Calculated properties

B12O15N2 [R32] was studied in HSE06, where its magnetic moment equals 0.00 μ_B/atom. Within r2SCAN, LiCu₂AlS₄ [I4̄] (remark: the magnetic order is undecided) is found to have a magnetic moment of 0.14 μ_B/atom. calcium metaborate [C2/c] was studied in r2SCAN, where its magnetic moment equals 0.00 μ_B/atom. NiSc₄N₃ [P4/mmm] was studied in r2SCAN, where its magnetic moment equals 0.00 μ_B/atom. Within r²SCAN+U, MoO3 [Pbcm] is found to have a magnetic moment of 0.00 μ_B/atom. Within r2SCAN, ScAl3 [R-3m] is found to have a magnetic moment of 0.00 μ_B/atom. HgAlSbTe [Pmm2] was studied in r2SCAN, where its magnetic moment equals 0.00 μ_B/atom. zinc-blende lutetium mononitride was studied in HSE06, where its magnetic moment equals 0.00 μ_B/atom. Within r²SCAN+rVV10, Rb2In2TeS3 [Fmm2] is found to have a magnetic moment of 0.00 μ_B/atom. Within r²SCAN+rVV10, Bi5Se8 [F-43m] (remark: the magnetic order is undecided) is found to have a magnetic moment of 0.06 μ_B/atom. Within rev-vdW-DF2, WSiP₃ [R3m] is found to have a magnetic moment of 0.00 μ_B/atom. Within r2SCAN, YCuSnSe3 [R3m] is found to have a magnetic moment of 0.00 μ_B/atom. Ta₃MoC₄ [Pm3̄m] was studied in r2SCAN, where its magnetic moment equals 0.00 μ_B/atom. Rb₆MnInO₆ [P1̄] was studied in r²SCAN+U, where its magnetic moment equals 0.00 μ_B/atom. Si₃₁C₃₃ [P3m1] was studied in r2SCAN, where its magnetic moment equals 0.00 μ_B/atom. TiNb₄WSn₂ [P4̄m2] was studied in r2SCAN, where its magnetic moment equals 0.00 μ_B/atom.